Computed values

Compound  Space group  System  Method  Remark  Result  observed
ordered W0.2Mo0.8Se2  Cm, No. 8  S_Se (site 2 of 10), 1 out of 20  B3LYP  -  computed width of the largest electronic gap close to EF 1.854 eV; computed E_gap (HOMO-LUMO) 1.854 eV  undoped W0.2Mo0.8Se2 (alloy, P63/mmc): smallest direct gap 1.55 eV (single crystal, 300 K, A exciton transition energy, exciton binding not added, piezoreflectance)
Ca2BiAs(110) surface  P4/mmm, No. 123  12.5-Å-thick slab  PET-OMat-S (machine-learned potential)  -  γ_surf 0.4 J m⁻²  -
MgB4  Pnma, No. 62  Be_Mg, 1 out of 8  HSE06  -  substitution energy 1.6 eV  -
CaZn2GaAl(100) surface  Imm2, No. 44  10.2-Å-thick slab  MACE-MPA-0 (machine-learned potential)  -  γ_surf 0.9 J m⁻²  -
LaPtGe3(110) surface  P2/m, No. 10  12.0-Å-thick slab  rev-vdW-DF2  -  density of states N(E) averaged over approximately EF ± 0.2 eV 0.378 states/eV per atom  -
LiCaBi  Pnma  (100) surface, 11.5 Å film  LDA  doubtful: it includes the strain energy of another functional's geometry  γ_surf 1.0 J m⁻²  -
YAgAl  P-6m2, No. 187  Vac_Y (q = 0) (site 1 of 2), simulation box of 36 atoms  HSE06  doubtful: a label or description may not fit the structure that was computed  density of states N(E) averaged over approximately EF ± 0.4 eV 0.420 states/eV per atom  -
BaIrSnGe(100) surface  P4/nmm, No. 129  10.5-Å-thick slab  HSE06  -  computed energy band gap 0.0 eV  -
PdNi4In  F-43m, No. 216  Cd_In, 1 out of 4  MS-B86bl  -  density of states N(E) averaged over approximately EF ± 0.4 eV 1.101 states/eV per atom  -
Zr2V3Ir  R-3m, No. 166  Ta_V, 1 out of 12  TM  -  density of states N(E) averaged over approximately EF ± 0.4 eV 0.837 states/eV per atom  -
Mg3RhCu2  -  (110) thin film, with a thickness of about 9 Å  GGA-PBEsol  doubtful  density of states N(E) averaged over approximately EF ± 0.2 eV 0.640 states/eV per atom  -
LuH2Br  R-3m, No. 166  -  LDA  -  hole effective mass (harmonic mean over directions) 0.192 mₑ  -